{"formula": "R-3m GaGeTe(0001) on R-3m La2GeI2(0001)", "xc": "r²SCAN+rVV10", "ideal work of separation (W_sep) [J/m²]": 0.190, "shortest interatomic distance across the interface [Å]": 3.98, "interface dipole potential [eV]": -0.0142}
{"formula": "Ni3S2 (01-12) on top of NbGe2 (10-10)", "xc": "r²SCAN+rVV10", "ideal work of separation (W_sep) [J/m²]": 3.08, "shortest interatomic distance across the interface [Å]": 2.26, "junction contact potential [eV]": 1.03}
{"formula": "Ibam Ti6Ge5(010) on Fd-3m HfMo2(110)", "xc": "r²SCAN+rVV10", "ideal work of separation (W_sep) [J/m²]": 4.78, "shortest interatomic distance across the interface [Å]": 2.59, "junction contact potential [eV]": -0.124}
{"formula": "Cu (100) on top of La4Ti3O12 (10-14)", "xc": "r²SCAN+rVV10", "remark": "this method failed a lab check: work of separation", "ideal work of separation (W_sep) [J/m²]": 0.861}
{"formula": "hexagonal MoS2 (0001) on top of ZnGeO3 (0001)", "xc": "r²SCAN+rVV10", "ideal work of separation (W_sep) [J/m²]": 0.478, "shortest interatomic distance across the interface [Å]": 2.69, "interface dipole potential [eV]": -0.489}
{"formula": "Ti9Se2 (010) on top of Ru (10-10)", "xc": "r²SCAN+rVV10", "ideal work of separation (W_sep) [J/m²]": 3.85, "shortest interatomic distance across the interface [Å]": 2.29, "junction contact potential [eV]": -0.865}
{"formula": "TlBr (110) on top of TiPtSn (110)", "xc": "r²SCAN+rVV10", "ideal work of separation (W_sep) [J/m²]": 1.09, "shortest interatomic distance across the interface [Å]": 2.49, "interface dipole potential [eV]": -0.459}
{"formula": "Pd (001) deposited on anatase-type TiO2 (101)", "xc": "r²SCAN+rVV10", "remark": "this method failed a lab check: a work of adhesion's change between two substrates", "separation work [J/m²]": 1.05, "work of adhesion (capped at twice the metal surface energy) [J/m²]": 1.05, "contact angle [degrees]": 120}
{"formula": "Pmn21 AgCd2GaS4(100) on P-62m CaAgAs(10-10)", "xc": "r²SCAN+rVV10", "ideal work of separation (W_sep) [J/m²]": 1.10, "shortest interatomic distance across the interface [Å]": 2.52, "interface dipole potential [eV]": 1.75}
{"formula": "Pt (111) on top of Pd2Ge (11-21)", "xc": "r²SCAN+rVV10", "ideal work of separation (W_sep) [J/m²]": 3.53, "shortest interatomic distance across the interface [Å]": 2.42, "junction contact potential [eV]": 0.869}
{"formula": "C2/c Y2SiO5(20-1) on P212121 Ag2SiO3(011)", "xc": "r²SCAN+rVV10", "ideal work of separation (W_sep) [J/m²]": 1.38, "shortest interatomic distance across the interface [Å]": 2.08, "interface dipole potential [eV]": -0.0834}
{"formula": "BaSe (100) on top of WSe2 (0001)", "xc": "r²SCAN+rVV10", "ideal work of separation (W_sep) [J/m²]": 0.344, "shortest interatomic distance across the interface [Å]": 3.50, "interface dipole potential [eV]": -0.287}